Simulation summary

Formula & System & Method & Remark & Result \\
\hline
the gas-phase reaction WF6 + NH3 → WF5(NH2) + HF & - & PBE0-D3(BJ) & - & imaginary frequency of the transition state (absolute value) 165 cm-1; internuclear distance of the partially broken N-H bond in the activated complex 1.538 Å; internuclear distance of the partially broken W-F bond in the activated complex 2.483 Å; d(F-H) of the forming bond in the transition state 0.993 Å; d(W-N) of the forming bond in the transition state 2.043 Å \\
gas-phase reaction Ta(NEt2)5 → Ta(NHEt)(NEt2)4 + C2H4 & - & PBE0-D3(BJ) & - & imaginary frequency of the transition state (absolute value) 841 cm-1; internuclear distance of the partially broken C-H bond in the activated complex 1.724 Å; internuclear distance of the partially broken N-C bond in the activated complex 1.558 Å; d(N-H) of the forming bond in the transition state 1.130 Å \\
gas-phase reaction MgEt2 + H2O → MgEt(OH) + C2H6 & - & PBE0-D3(BJ) & - & imaginary frequency of the transition state (absolute value) 728 cm-1; internuclear distance of the partially broken O-H bond in the activated complex 1.117 Å; internuclear distance of the partially broken Mg-C bond in the activated complex 2.226 Å; d(C-H) of the forming bond in the transition state 1.600 Å; d(Mg-O) of the forming bond in the transition state 1.990 Å \\
gas-phase reaction RhCp(CO)2 + H2 → RhH(CO)2 + CpH & - & PBE0-D3(BJ) & - & imaginary frequency of the transition state (absolute value) 1138 cm-1; H-H distance of the breaking bond at the TS 1.107 Å; internuclear distance of the partially broken Rh-C bond in the activated complex 2.859 Å; d(C-H) of the forming bond in the transition state 1.425 Å; d(Rh-H) of the forming bond in the transition state 1.668 Å \\
the gas-phase reaction BH2N(C(CH3)(NCH(CH3)2))(CH(CH3)2) → CH3CH(CH3)NC(CH3)NC(CH3)CH3 + BH3 & - & PBE0-D3(BJ) & - & imaginary frequency of the transition state (magnitude) 383 cm-1; carbon-hydrogen distance in the activated complex (bond being broken) 1.751 Å; boron-nitrogen distance in the activated complex (bond being broken) 2.868 Å; B–H distance in the transition state, forming bond 1.262 Å \\
the gas-phase reaction Al(iPr)3 → AlH(iPr)2 + propene & - & PBE0-D3(BJ) & - & imaginary frequency of the transition state (absolute value) 694 cm-1; internuclear distance of the partially broken C-H bond in the activated complex 1.712 Å; internuclear distance of the partially broken Al-C bond in the activated complex 2.148 Å; d(Al-H) of the forming bond in the transition state 1.676 Å \\
gas-phase reaction PH2(OMe) → PH + MeOH & - & PBE0-D3(BJ) & - & imaginary frequency of the transition state (absolute value) 1405 cm-1; internuclear distance of the partially broken P-H bond in the activated complex 1.620 Å; internuclear distance of the partially broken P-O bond in the activated complex 1.914 Å; d(O-H) of the forming bond in the transition state 1.177 Å \\
gas-phase reaction Ge(dmamp)2 + NH3 → Ge(NH2)(dmamp) + Hdmamp & dmamp: 1-dimethylamino-2-methyl-2-propoxo & PBE0-D3(BJ) & - & imaginary frequency of the transition state (absolute value) 1098 cm-1; internuclear distance of the partially broken N-H bond in the activated complex 1.284 Å; internuclear distance of the partially broken Ge-O bond in the activated complex 2.147 Å; d(O-H) of the forming bond in the transition state 1.206 Å; d(Ge-N) of the forming bond in the transition state 2.008 Å \\
gas-phase reaction Zn(OtBu)2 + HF → ZnF(OtBu) + tBuOH & - & PBE0-D3(BJ) & - & imaginary frequency of the transition state (absolute value) 338 cm-1; internuclear distance of the partially broken F-H bond in the activated complex 1.110 Å; internuclear distance of the partially broken Zn-O bond in the activated complex 1.865 Å; d(O-H) of the forming bond in the transition state 1.251 Å; d(Zn-F) of the forming bond in the transition state 2.164 Å \\
gas-phase reaction Si3H8 + NH3 → SiH2(SiH3)(NH2) + SiH4 & - & PBE0-D3(BJ) & - & imaginary frequency of the transition state (absolute value) 159 cm-1; internuclear distance of the partially broken N-H bond in the activated complex 1.080 Å; Si-Si distance of the breaking bond at the TS 3.162 Å; d(Si-H) of the forming bond in the transition state 2.248 Å; d(Si-N) of the forming bond in the transition state 1.879 Å \\
gas-phase reaction SiMe3(NMe2) + NH3 → SiMe2(NH2)(NMe2) + CH4 & - & PBE0-D3(BJ) & - & imaginary frequency of the transition state (absolute value) 805 cm-1; internuclear distance of the partially broken N-H bond in the activated complex 1.121 Å; internuclear distance of the partially broken Si-C bond in the activated complex 2.469 Å; d(C-H) of the forming bond in the transition state 1.618 Å; d(Si-N) of the forming bond in the transition state 1.919 Å \\
gas-phase reaction Al(acac)3 + NH3 → Al(NH2)(acac)2 + Hacac & acac: acetylacetonato & ωB97M-V & - & imaginary frequency of the transition state (absolute value) 550 cm-1; internuclear distance of the partially broken N-H bond in the activated complex 1.527 Å; internuclear distance of the partially broken Al-O bond in the activated complex 2.283 Å; d(O-H) of the forming bond in the transition state 1.090 Å; d(Al-N) of the forming bond in the transition state 1.874 Å \\
gas-phase reaction Si(NEtMe)4 + NH3 → Si(NH2)(NEtMe)3 + HNEtMe & - & PBE0-D3(BJ) & - & imaginary frequency of the transition state (absolute value) 1042 cm-1; internuclear distance of the partially broken N-H bond in the activated complex 1.356 Å; internuclear distance of the partially broken Si-N bond in the activated complex 1.945 Å; d(N-H) of the forming bond in the transition state 1.202 Å; d(Si-N) of the forming bond in the transition state 2.042 Å \\
gas-phase reaction IrI3 + NH3 → IrI2(NH2) + HI & - & PBE0-D3(BJ) & a ground state's spin is unsure & imaginary frequency of the transition state (absolute value) 699 cm-1; internuclear distance of the partially broken N-H bond in the activated complex 1.881 Å; internuclear distance of the partially broken Ir-I bond in the activated complex 2.661 Å; d(I-H) of the forming bond in the transition state 1.686 Å; d(Ir-N) of the forming bond in the transition state 1.967 Å \\
the gas-phase reaction BiH2Ph → BiH + C6H6 & - & PBE0-D3(BJ) & - & imaginary frequency of the transition state (absolute value) 987 cm-1; internuclear distance of the partially broken Bi-H bond in the activated complex 1.867 Å; internuclear distance of the partially broken Bi-C bond in the activated complex 2.351 Å; d(C-H) of the forming bond in the transition state 1.489 Å \\
the gas-phase reaction SiCl3(NHiPr) → SiHCl3 + HN=CMe2 & - & PBE0-D3(BJ) & - & imaginary frequency of the transition state (absolute value) 489 cm-1; internuclear distance of the partially broken C-H bond in the activated complex 1.908 Å; internuclear distance of the partially broken Si-N bond in the activated complex 1.825 Å; d(Si-H) of the forming bond in the transition state 1.577 Å \\
gas-phase reaction Ti(NMe2)4 + HF → TiF(NMe2)3 + HNMe2 & - & PBE0-D3(BJ) & - & imaginary frequency of the transition state (absolute value) 261 cm-1; internuclear distance of the partially broken F-H bond in the activated complex 1.121 Å; internuclear distance of the partially broken Ti-N bond in the activated complex 2.076 Å; d(N-H) of the forming bond in the transition state 1.291 Å; d(Ti-F) of the forming bond in the transition state 2.772 Å \\
the gas-phase reaction ZrCl3(OMe) → ZrHCl3 + HCHO & - & PBE0-D3(BJ) & - & imaginary frequency of the transition state (absolute value) 297 cm-1; internuclear distance of the partially broken C-H bond in the activated complex 2.358 Å; internuclear distance of the partially broken Zr-O bond in the activated complex 2.312 Å; d(Zr-H) of the forming bond in the transition state 1.864 Å \\
gas-phase reaction GaH2(OMe) → GaH3 + HCHO & - & PBE0-D3(BJ) & - & imaginary frequency of the transition state (absolute value) 237 cm-1; internuclear distance of the partially broken C-H bond in the activated complex 1.991 Å; internuclear distance of the partially broken Ga-O bond in the activated complex 2.175 Å; d(Ga-H) of the forming bond in the transition state 1.621 Å \\
gas-phase reaction AlEt2Cl + H2O → AlEtCl(OH) + C2H6 & - & PBE0-D3(BJ) & - & imaginary frequency of the transition state (absolute value) 1220 cm-1; internuclear distance of the partially broken O-H bond in the activated complex 1.180 Å; internuclear distance of the partially broken Al-C bond in the activated complex 2.112 Å; d(C-H) of the forming bond in the transition state 1.502 Å; d(Al-O) of the forming bond in the transition state 1.874 Å \\
gas-phase reaction ZnH(NiPr2) → Zn + HNiPr2 & - & PBE0-D3(BJ) & - & imaginary frequency of the transition state (absolute value) 1090 cm-1; internuclear distance of the partially broken Zn-H bond in the activated complex 1.636 Å; internuclear distance of the partially broken Zn-N bond in the activated complex 2.050 Å; d(N-H) of the forming bond in the transition state 1.803 Å \\
the gas-phase reaction Pt(CH3)3Cp → Pt(CH3)Cp + C2H6 & - & PBE0-D3(BJ) & - & imaginary frequency of the transition state (magnitude) 560 cm-1; shortest Pt-C distance in the transition state (breaking bond) 2.193 Å; longest Pt-C distance in the transition state (breaking bond) 2.237 Å; C–C distance of the newly forming bond in the transition structure 1.861 Å \\
gas-phase reaction AlH2F → AlH + HF & - & PBE0-D3(BJ) & - & imaginary frequency of the transition state (magnitude) 1275 cm-1; aluminum-hydrogen distance in the activated complex (bond being broken) 1.733 Å; aluminum-fluorine distance in the activated complex (bond being broken) 1.928 Å; F–H distance in the transition state, forming bond 1.186 Å \\
gas-phase reaction Si(tBu)Cl3 → SiHCl3 + Me2C=CH2 & - & PBE0-D3(BJ) & - & imaginary frequency of the transition state (absolute value) 548 cm-1; internuclear distance of the partially broken C-H bond in the activated complex 1.806 Å; internuclear distance of the partially broken Si-C bond in the activated complex 2.140 Å; d(Si-H) of the forming bond in the transition state 1.547 Å \\
gas-phase reaction Al(C2H5)2I → AlH(C2H5)I + C2H4 & - & PBE0-D3(BJ) & - & imaginary frequency of the transition state (magnitude) 645 cm-1; carbon-hydrogen distance in the activated complex (bond being broken) 1.744 Å; aluminum-carbon distance in the activated complex (bond being broken) 2.125 Å; Al–H distance in the transition state, forming bond 1.658 Å \\
the gas-phase reaction ZnH(NiPr2) → ZnH(NHiPr) + propene & - & PBE0-D3(BJ) & - & imaginary frequency of the transition state (absolute value) 959 cm-1; internuclear distance of the partially broken C-H bond in the activated complex 1.719 Å; internuclear distance of the partially broken N-C bond in the activated complex 1.550 Å; d(N-H) of the forming bond in the transition state 1.144 Å \\
gas-phase reaction SiH3(vinyl) → SiH2 + C2H4 & - & PBE0-D3(BJ) & - & imaginary frequency of the transition state (absolute value) 851 cm-1; internuclear distance of the partially broken Si-H bond in the activated complex 1.570 Å; internuclear distance of the partially broken Si-C bond in the activated complex 2.095 Å; d(C-H) of the forming bond in the transition state 1.347 Å \\
the gas-phase reaction TiCp(NMe2)3 + H2O → TiCp(NMe2)2(OH) + HNMe2 & - & PBE0-D3(BJ) & - & imaginary frequency of the transition state (absolute value) 556 cm-1; internuclear distance of the partially broken O-H bond in the activated complex 1.122 Å; internuclear distance of the partially broken Ti-N bond in the activated complex 2.175 Å; d(N-H) of the forming bond in the transition state 1.366 Å; d(Ti-O) of the forming bond in the transition state 2.339 Å \\
gas-phase reaction Al(CH3CH(CH2)CH3)F2 → Al(CH3)F2 + CH3CHCH2 & - & PBE0-D3(BJ) & - & imaginary frequency of the transition state (magnitude) 474 cm-1; C–C distance at the transition state (breaking bond) 2.18 Å; aluminum-carbon distance in the activated complex (bond being broken) 1.999 Å; Al–C distance in the transition state, forming bond 2.064 Å \\
gas-phase reaction MoO2(iPr-amd)2 + H2 → MoO2H(iPr-amd) + HiPr-amd & iPr-amd: N,N'-diisopropylacetamidinato & PBE0-D3(BJ) & - & imaginary frequency of the transition state (absolute value) 899 cm-1; H-H distance of the breaking bond at the TS 0.913 Å; internuclear distance of the partially broken Mo-N bond in the activated complex 2.930 Å; d(N-H) of the forming bond in the transition state 1.409 Å; d(Mo-H) of the forming bond in the transition state 1.980 Å \\
the gas-phase reaction ZnH(NEt2) → ZnH2 + EtN=CHMe & - & PBE0-D3(BJ) & - & imaginary frequency of the transition state (absolute value) 721 cm-1; internuclear distance of the partially broken C-H bond in the activated complex 1.636 Å; internuclear distance of the partially broken Zn-N bond in the activated complex 2.049 Å; d(Zn-H) of the forming bond in the transition state 1.680 Å \\
gas-phase reaction SeH(OH) → Se + H2O & - & PBE0-D3(BJ) & - & imaginary frequency of the transition state (absolute value) 1512 cm-1; internuclear distance of the partially broken Se-H bond in the activated complex 1.595 Å; internuclear distance of the partially broken Se-O bond in the activated complex 2.001 Å; d(O-H) of the forming bond in the transition state 1.302 Å \\